DFT results

When rock-salt GaN (Fm-3m) is calculated with DFT-PBE, the static dielectric constant is 71.1. Experiment gives GaN (wurtzite, P63mc) a static permittivity of 9.
When InF3 (Pm-3m) is calculated with PBE+D3(BJ), the calculated E_gap is 3.97 eV. In the lab, InF3 (R-3c) shows a band gap of 8.2 eV.